Simulation summary

Q: What does r²SCAN give for CuVS3 (Pnma, no. 62)?
A: The energy above hull is 81 meV/atom, the cohesive energy is 4.21 eV/atom and the density is 3.88 g/cm³.